Calculated properties

With r2SCAN, we obtain for CuAgAuZn3 (No. 11) a mean Bader effective charge Q_B of Cu of -0.11 e, a mean Bader effective charge Q_B of Ag of -0.06 e, a mean Bader effective charge Q_B of Au of -0.48 e and a mean Bader effective charge Q_B of Zn of 0.22 e.